DFT results

SOGGA gives Pd4CeCa3 [P4/mmm, no. 123] a density of electronic states g(E) within roughly 0.2 eV on either side of the Fermi level of 1.090 states/eV per atom, a spin polarization ratio near the Fermi energy of 44.39 % and a largest local magnetic moment (spin contribution) of 0.472 μB.
PBEsol gives Co4Ir2MoTa [Cmmm, no. 65] (ε_[001] = +1.5%, uniaxial) a density of electronic states g(E) within roughly 0.2 eV on either side of the Fermi level of 0.793 states/eV per atom, a spin polarization ratio near the Fermi energy of 9.92 %, a largest local magnetic moment (spin contribution) of 0.272 μB, an E_strained − E_unstrained of 2.669 meV atom⁻¹ and an axial stress under uniaxial loading (tensile positive) of 4.678 GPa.
r2SCAN predicts that Sc6O [P-31m, no. 162] (-2.4% biaxial strain parallel to (0001)) has a density of electronic states g(E) within roughly 0.2 eV on either side of the Fermi level of 1.436 states/eV per atom, an E_strained − E_unstrained of 13.13 meV atom⁻¹ and an average of the two in-plane principal stresses (tension taken as positive) of -4.224 GPa.
MS1 predicts that GaCo2YCa [Imm2, no. 44] has a density of electronic states g(E) within roughly 0.2 eV on either side of the Fermi level of 0.700 states/eV per atom.
PBEsol predicts that NiCoHfSi2 [Cccm, no. 66] (biaxially strained by +2.4% in the (001) plane, cell otherwise fixed) has a density of electronic states g(E) within roughly 0.2 eV on either side of the Fermi level of 0.627 states/eV per atom, an E_strained − E_unstrained of 20.92 meV atom⁻¹ and an average of the two in-plane principal stresses (tension taken as positive) of 10.20 GPa.
r2SCAN+rVV10 gives TiCoSi [F-43m] a density of electronic states g(E) within roughly 0.2 eV on either side of the Fermi level of 1.789 states/eV per atom and a mean magnitude of the group velocity on the Fermi surface of 1.625 10⁵ m/s.
HSE06 gives Ga4PtIrSr2 [Amm2, no. 38] a density of electronic states g(E) within roughly 0.2 eV on either side of the Fermi level of 0.317 states/eV per atom.
TPSS gives RuCsRb2F6 [Fm-3m, no. 225] (remark: doubtful: the average over energy may be far from the value at the Fermi level itself, and can even change the other way) a density of electronic states g(E) within roughly 0.2 eV on either side of the Fermi level of 0.821 states/eV per atom.
r2SCAN gives OsB2 [Pmmn, no. 59] (in the FeB2 lattice) a density of electronic states g(E) within roughly 0.2 eV on either side of the Fermi level of 0.239 states/eV per atom.
PBEsol gives GaAlNi4Ti2 [P4/mmm, no. 123] a density of electronic states g(E) within roughly 0.2 eV on either side of the Fermi level of 0.912 states/eV per atom, a Voigt–Reuss–Hill shear modulus of 51.53 GPa, an E_Hill of 140.8 GPa, an elastic stiffness constant C11 of 283.5 GPa, an elastic stiffness constant C12 of 92.79 GPa and an elastic stiffness constant C13 of 163.2 GPa.
HSE06 gives SbAl4N2As3 [I-4m2, no. 119] (remark: doubtful) a density of electronic states g(E) within roughly 0.2 eV on either side of the Fermi level of 0.248 states/eV per atom.
HSE06 gives UAsTe [P4/nmm, no. 129] (biaxially strained by +4.5% in the (001) plane, cell otherwise fixed) a density of electronic states g(E) within roughly 0.2 eV on either side of the Fermi level of 0.718 states/eV per atom, a spin polarization ratio near the Fermi energy of 77.56 %, a largest local magnetic moment (spin contribution) of 2.425 μB, an E_strained − E_unstrained of 61.02 meV atom⁻¹ and an average of the two in-plane principal stresses (tension taken as positive) of 6.394 GPa. In experiments on unstrained UAsTe (UGeTe type, I4/mmm), the ordered moment is 1.6 μB (for U).
r2SCAN gives TaTiBa2O6 [Fm-3m, no. 225] (at p = 1.5 GPa) a density of electronic states g(E) within roughly 0.2 eV on either side of the Fermi level of 0.222 states/eV per atom.
r2SCAN gives VNb8 [I4/mmm, no. 139] (ε_[001] = -0.8%, uniaxial) a density of electronic states g(E) within roughly 0.2 eV on either side of the Fermi level of 1.421 states/eV per atom, an E_strained − E_unstrained of 0.562 meV atom⁻¹ and an axial stress under uniaxial loading (tensile positive) of -1.152 GPa.
PBEsol gives Sn4Ir4MgLi [Pmm2, no. 25] a density of electronic states g(E) within roughly 0.2 eV on either side of the Fermi level of 0.425 states/eV per atom.
HSE03 gives Zn2CuPdSr4 [P-6m2, no. 187] (in the Ba4PdCuZn2 lattice) a density of electronic states g(E) within roughly 0.2 eV on either side of the Fermi level of 0.705 states/eV per atom.
r2SCAN gives Mn4N [Pm-3m, no. 221] (+1.6% strain along [111], no Poisson relaxation) a density of electronic states g(E) within roughly 0.2 eV on either side of the Fermi level of 0.839 states/eV per atom, a spin polarization ratio near the Fermi energy of -67.43 % and a largest local magnetic moment (spin contribution) of 3.981 μB. As measured, unstrained Mn4N (Pm-3m) has an ordered moment of 4 μB (for Mn, corner site).
LAK gives TlPtPdZr [F-43m, no. 216] a density of electronic states g(E) within roughly 0.2 eV on either side of the Fermi level of 0.591 states/eV per atom and a mean magnitude of the group velocity on the Fermi surface of 4.787 10⁵ m/s.
TM predicts that CoTa2 [I4/mcm, no. 140] (-2% biaxial strain parallel to (110)) (remark: doubtful: the average over energy may be far from the value at the Fermi level itself, and can even change the other way) has a density of electronic states g(E) within roughly 0.2 eV on either side of the Fermi level of 0.843 states/eV per atom.
LDA predicts that HfTi3C4 [Cmmm, no. 65] (-2% biaxial strain parallel to (001)) has a density of electronic states g(E) within roughly 0.2 eV on either side of the Fermi level of 0.152 states/eV per atom.
LDA predicts that Ga4Se3S2 [C2/m, no. 12] has a density of electronic states g(E) within roughly 0.2 eV on either side of the Fermi level of 0.200 states/eV per atom.
r2SCAN gives Ag5Cu4 [I4/mmm] a density of electronic states g(E) within roughly 0.2 eV on either side of the Fermi level of 0.288 states/eV per atom.
MS-PBEl predicts that CoIrHfSc [F-43m, no. 216] (biaxially strained by +2% in the (110) plane, cell otherwise fixed) has a density of electronic states g(E) within roughly 0.2 eV on either side of the Fermi level of 0.336 states/eV per atom, a mean magnitude of the group velocity on the Fermi surface of 4.862 10⁵ m/s, a spin polarization ratio near the Fermi energy of 62.07 % and a largest local magnetic moment (spin contribution) of 1.446 μB.
TM gives SbP [C2/m, no. 12] (at p = 2 GPa) a density of electronic states g(E) within roughly 0.2 eV on either side of the Fermi level of 0.216 states/eV per atom and a mean magnitude of the group velocity on the Fermi surface of 10.16 10⁵ m/s.
optB88-vdW gives NiTaB [Cmcm, no. 63] a density of electronic states g(E) within roughly 0.2 eV on either side of the Fermi level of 0.344 states/eV per atom.
optB88-vdW gives ReSnS4 [P2/m, no. 10] a density of electronic states g(E) within roughly 0.2 eV on either side of the Fermi level of 0.667 states/eV per atom.
PBEsol+U gives TbPdC2 [Amm2] a density of electronic states g(E) within roughly 0.2 eV on either side of the Fermi level of 0.298 states/eV per atom, a mean magnitude of the group velocity on the Fermi surface of 4.006 10⁵ m/s, a spin polarization ratio near the Fermi energy of 27.26 % and a largest local magnetic moment (spin contribution) of 5.966 μB.
HISS+SOC predicts that Hf6P2As [P-62m, no. 189] has a density of electronic states g(E) within roughly 0.2 eV on either side of the Fermi level of 0.474 states/eV per atom.
HISS gives CuAu2Ge4 [R-3m, no. 166] a density of electronic states g(E) within roughly 0.2 eV on either side of the Fermi level of 0.338 states/eV per atom.
r2SCAN predicts that Sc6BC [P2/m, no. 10] (+1.6% biaxial strain parallel to (001)) has a density of electronic states g(E) within roughly 0.2 eV on either side of the Fermi level of 1.087 states/eV per atom, an E_strained − E_unstrained of 5.213 meV atom⁻¹ and an average of the two in-plane principal stresses (tension taken as positive) of 2.532 GPa.
rev-vdW-DF2 gives HgBaP [P63/mmc, no. 194] a density of electronic states g(E) within roughly 0.2 eV on either side of the Fermi level of 0.826 states/eV per atom.
SCAN+rVV10 gives Nb2TiZr2N5 [R3m] (on the lattice of Cr2TiZr2N5) a density of electronic states g(E) within roughly 0.2 eV on either side of the Fermi level of 0.340 states/eV per atom.